| compound | symmetry | system | method | remark | result |
|---|---|---|---|---|---|
| Cr3CAs | Cmcm | - | DFT-PBEsol | not the ground state | a-axis length 2.908 Å; unit-cell edge length b 10.13 Å; cell parameter along the c axis 7.399 Å |
| AlB2-type NbB2 | P6/mmm | - | DFT (LDA) | - | electronic density of states near the Fermi level (within about 0.4 eV) 0.346 states/eV per atom |
| PdNi3Se6 | R3 | neutral Se vacancy (site 2 of 2), 30-atom cell | DFT-r2SCAN | - | electronic density of states near the Fermi level (within about 0.4 eV) 0.587 states/eV per atom |
| WRu6Al5 | Cmmm | (010) surface, 12.7 Å film | WC | - | electronic density of states near the Fermi level (within about 0.2 eV) 0.644 states/eV per atom |
| Zr6Sn2O | P4/mnc | hafnium replacing zirconium (13-fold site), 1 in 24 | rev-vdW-DF2 | - | electronic density of states near the Fermi level (within about 0.4 eV) 0.693 states/eV per atom |
| (100)-oriented BaCoSi surface | P4/nmm | 9.7 Å film | DFT-r2SCAN | - | electron work function 2.58 eV |
| SrRhZnIn | R3m | - | DFT-r2SCAN | - | a-axis length 4.402 Å; cell parameter along the c axis 17.40 Å |
| (100)-oriented SrPt2InSb surface | P2_1/m | 9.4 Å film | r2SCAN+SOC | - | electronic density of states near the Fermi level (within about 0.2 eV) 0.454 states/eV per atom |
| Fe12Pd3Pt | Im-3m | - | DFT-r2SCAN | - | E_f -0.03 eV/atom |
| (100)-oriented K2CuVS4 surface | Fddd | 4.0 Å film | HSEsol | - | largest atomic spin magnetic moment 2.339 μ_B |
| SiGe | Pmmn | neutral interstitial lithium, 32-atom cell, Ge-rich | r2SCAN+rVV10 | doubtful: it includes the strain energy of another functional's geometry | defect formation energy 0.24 eV |
| HfZrPd2Cu2Al2 | P-4m2 | Zn substituting for Al (site 1 of 2), 1 in 8 | DFT-PBEsol | - | ΔE_sub 0.73 eV |
| GeO | - | phosphorus replacing oxygen in a sheet, 1 in 16 | DFT-HSE06 | doubtful | electron work function 5.30 eV |
| Ti2NbRu6Al3 | C2/m | neutral ruthenium vacancy defect (next to 4 Al, 1 Nb and 3 Ti), 24-atom cell | DFT-r2SCAN | - | avg. 1NN radial relaxation around the defect (+ outward, − inward) -0.014 Å; maximum change in position of a host atom 0.057 Å |
| Y3VPd12 | P4/mmm | - | r2SCAN+D3(BJ) | - | electronic density of states near the Fermi level (within about 0.4 eV) 0.480 states/eV per atom |
| Ir4Ni2Pd3 | Immm | - | DFT-PBEsol | - | electronic density of states near the Fermi level (within about 0.4 eV) 1.470 states/eV per atom; enthalpy of mixing ΔH_mix from the I4/mmm end members Ir4Ni5 and Ir4Pd5 28.94 meV atom⁻¹ |
| Pd2AuSi4 | R-3m | - | DFT-HSE06 | - | electronic density of states near the Fermi level (within about 0.4 eV) 0.268 states/eV per atom |
| Cd3Zn2Se5 | Cm | - | PET-MAD-S 1.6 (machine-learned potential) | - | average volume per atom 26.2 Å³ per atom |
| Sc3Zr2Co2 | C2/m | (001) surface, 14.9 Å film | BEEF-vdW | doubtful: it includes the strain energy of another functional's geometry | surface energy per unit area 1.51 J/m² |
| (111)-oriented cubic Rb2PdI6 surface | - | 12.8 Å film | HSEsol | - | calculated band gap Eg 0.79 eV |
| BaMgF4 | Cmcm | gold replacing magnesium, 1 in 4 | PBEsol+D3(BJ) | doubtful: it includes the strain energy of another functional's geometry | ΔE_sub 9.43 eV |
| Sr3Ca2Sb3 | P6_3/mcm | neutral antimony vacancy defect, 32-atom cell, from the pure elements | DFT-PBEsol | - | defect formation energy 3.19 eV |
| BaLaS2F | P4/nmm | (100) surface, 6.3 Å film | PET-MAD-S 1.6 (machine-learned potential) | - | surface energy per unit area 0.86 J/m² |
| (101)-oriented ScCuOS surface | P4/nmm | 9.9 Å film | DFT-PBEsol | - | ⟨dNN⟩ 2.093 Å; slab thickness between the outermost nuclei 9.835 Å; minimum interatomic distance 1.979 Å |